Computed values

At the HSE06 level, a Si dopant on a Hf site neighboring an O vacancy (SiHf–VO) in ordered Hf0.5Zr0.5O2 [Pc] (O site, 2 Hf + 2 Zr neighbours at a mean 2.19 Å, net moment 1 μB at charge +1 and 0 μB at charge 0, metastable form at charge 0) (remark: one charge is never the lowest (negative U); the host also self-traps holes; such values missed their lab check) shows a spectral width of the emission at T = 0 K (h⁺ capture, initial q = 0) of 0.49 eV.